DFT results

amorphous In-Ga-O with In:Ga = 3:1, In atom (bonded to 6 O; 3.14 Å from the defect) at interstitial H (charge -1; as a hydroxyl; nearest metals In at 2.5 Å, Ga at 2.7 Å, In at 2.8 Å, In at 2.8 Å and In at 3.1 Å) by HSE06 on r2SCAN geometries (remark: such values missed their lab check, which had only other elements; a learned potential made the glass; metals trap two of the electrons, and in HSE06 such forms are almost never as stable as charge +1; the sign means little, as η is near 1) → quadrupole coupling C_Q of ¹¹⁵In -214 MHz
amorphous In-Ga-O with In:Ga = 1:5, O atom (bonded to 3 Ga at 1.82 to 2.02 Å), defect-free, quenched sample 8 by HSE06 on r2SCAN geometries (remark: such values missed their lab check; a learned potential made the glass) → quadrupole coupling C_Q of ¹⁷O 3.36 MHz
reaction cyclo[CCCHCHCH]* → CHCHCCCH* on Co/Si-terminated CoSi(100) precovered with 16.2 Si per nm², 1.17 nm² cell by RPBE//rev-vdW-DF2 (remark: the surface itself rearranges; the layer rearranges into a lower form than its reference; an adsorbed state may be short-lived; the barrier may be far too high, as the path may not begin at the reactant's lowest pose; the layer is metastable) → reverse activation barrier from the adsorbed product 1.45 eV
shorted capacitor of polar (Pca21) Hf0.5Zr0.5O2 (001) on Ti-ended TiN(111) and under Nb-ended NbN(111), 8 cation planes thick, ordered alloy, rock-salt TiN and rock-salt NbN strained to fit the film, abrupt single-domain model, polarization counted from cubic fluorite, at the bottom electrode by RPBE on r2SCAN+rVV10 geometries (remark: the same calculation in r2SCAN+rVV10 missed its lab check; an electrode reconstructed; a band edge may be pinned at the Fermi level; electrons in the film probably pin an interface's barrier; includes any change in the interface's bonding) → change in the electron barrier on polarization switching (pointing away from the electrode minus toward it) 0.42 eV
TiO<sub>2</sub> (space group I4<sub>1</sub>/amd, tetragonal), anatase structure, in shear on (011) along [100], other stresses relaxed by PBEsol → true shear stress (at 14% shear strain) 7.24 GPa, true shear stress (at 17.5% shear strain) 5.22 GPa
methylated silica glass (SiCOH) with equal numbers of methyl groups and Si atoms (simulation cell Si<sub>22</sub>C<sub>22</sub>O<sub>33</sub>H<sub>66</sub>), reaction Si-CH3 + HBr → Si-Br + CH4 of one molecule with one Si-CH3 bond, lowest found in a search over such bonds by r2SCAN on r2SCAN+rVV10 geometries (remark: barely checked against measurements; the glass is a bond-switching model; probably about 0.2 eV too low, to judge by coupled cluster on molecules) → transition-state energy (relative to the free gas and the empty glass) 1.28 eV
TiSi (space group Pnma), Ar trapped at a vacancy of Si, Ar next to 5 Ti and 2 Si, including the vacancy's formation, Ar taken from Ar gas, removed Si referred to the pure element by r2SCAN (remark: not checked against measurements) → solution energy (without zero-point energy) 7.24 eV, solution energy (with zero-point energy) 7.28 eV
bond-breaking step CH<sub>3</sub>CH<sub>2</sub>I* → C<sub>2</sub>H<sub>5</sub>* + iodine adatom on molybdenum (110) with a preadsorbed C<sub>6</sub>H<sub>6</sub> density of 1.7 nm⁻², 1.75 nm² cell by harmonic transition-state theory on rev-vdW-DF2 (remark: this method missed its lab check on clean surfaces' barriers; any barrier to entering the layer is left out; further bonds break past the saddle) → log10 of the reaction probability per collision from the gas (300 °C, if the layer doesn't block it) 0.0
Br/Ge(100)-(2×1) with Br-Ge-Ge-Br dimers, etch step (*Ge)GeBr3 + Cl2(g) → *GeCl + GeBr3Cl(g) (Cl2 breaking the last Ge-Ge back bond; once the site has reacted with 2 Br2), 1.28 nm² cell by RPBE//r2SCAN+rVV10 (remark: not checked against measurements; includes the strain of a crowded layer; may include the relief of strain in an etched pit) → reaction energy (from the separated reactants to the separated products) -4.78 eV
amorphous In-Zn oxide (In:Zn = 1:5), O atom (neighbours Zn at 1.96 Å (which has 4 O), Zn at 1.97 Å (4 O), Zn at 2.08 Å (4 O), Zn at 2.18 Å (3 O); 2.72 Å from the defect) at an O vacancy (charge 0; the missing O was bonded to 4 Zn; nearest metals Zn at 1.4 Å, Zn at 1.7 Å, Zn at 2.1 Å, Zn at 2.5 Å and Zn at 3.6 Å), 1 eV broadening, energy scale calibrated to ZnO's measured peak by r2SCAN with half a core hole (remark: not checked against measurements; a learned potential made the glass) → peak cross-section of the O K-edge absorption (1st of 2 peaks) 1.32 Mb, peak cross-section of the O K-edge absorption (2nd of 2 peaks) 0.62 Mb
a 3-atom Mg cluster on bare θ-TaN(0001), ending in Ta, lowest form found, unreacted with the surface by r2SCAN+rVV10 (remark: this method missed its lab check; the program warned about an electronic state; the slab's magnetism may be an artefact) → binding energy per atom against isolated adatoms (positive if bound) -0.14 eV, energy to detach one atom as an isolated adatom -0.17 eV, energy per atom relative to the bulk metal -0.69 eV, binding energy per atom against free atoms (positive if bound) 2.50 eV
Sr<sub>4</sub>Hf<sub>3</sub>O<sub>10</sub> in the Ruddlesden-Popper structure, (001) film at -2% biaxial strain, space group P21/c by PBEsol (remark: not checked against measurements; the Ruddlesden-Popper cell can't hold tilts that may lower it) → lowest zone-center optical phonon (34-atom cell, no LO-TO splitting) 37 cm-1, highest zone-center optical phonon (34-atom cell, no LO-TO splitting) 833 cm-1